First-principles data

HSE06 on r²SCAN geometries run on amorphous InGaZnO4 (cooled at 270 K/ps), O atom (bonded to 1 Ga and 3 Zn at 1.89 to 2.10 Å), defect-free, quenched sample 8 (remark: such values missed their lab check; a learned potential made the glass) finished: quadrupole coupling C_Q of ¹⁷O = -1.61 MHz